Simulation summary

Formula  Symmetry  Method  Formation energy [eV/atom]
NaZnVO4  I-4  r2SCAN  -2.2